{"formula": "thermal ALD of TaSi2 on Si-terminated TaSi2(10-12) from TaH3Cp2, then Si3H8", "case": "doses: 10 Pa for 2 s then 100 Pa for 10 s, with 5 s purges", "xc": "a mean-field microkinetic model on optB88-vdW//rev-vdW-DF2 (worse than guessing on published processes)", "remark": "this model missed its lab check; the model has no sink for the precursor's carbon, so any that stays limits growth; saturation is unsure, as dense layers rebuild the surface; no growth of TaSi2, with solid SiC favoured; that may be false, as this functional puts deposition too far uphill", "net Si atom uptake per ALD cycle at 400 °C [atoms/nm²]": 0.00, "net Ta atom uptake per ALD cycle at 400 °C [atoms/nm²]": 0.00}
{"formula": "thermal ALD of ZrSi2 on Si-terminated ZrSi2(021) (axes c < a < b) from Zr(N(CH3)2)3Cp, then Si3H8", "case": "doses: 10 Pa for 2 s then 100 Pa for 10 s, with 5 s purges", "xc": "a mean-field microkinetic model on RPBE//rev-vdW-DF2 (worse than guessing on published processes)", "remark": "this model missed its lab check; the model has no sink for the precursor's carbon, so any that stays limits growth; no growth of ZrSi2; that may be false, as this functional puts deposition too far uphill", "net Si atom uptake per ALD cycle at 100 °C [atoms/nm²]": 0.00, "net Zr atom uptake per ALD cycle at 100 °C [atoms/nm²]": 0.00, "net Si atom uptake per ALD cycle at 200 °C [atoms/nm²]": 0.00, "net Zr atom uptake per ALD cycle at 200 °C [atoms/nm²]": 0.00, "net Si atom uptake per ALD cycle at 300 °C [atoms/nm²]": 0.00, "net Zr atom uptake per ALD cycle at 300 °C [atoms/nm²]": 0.00}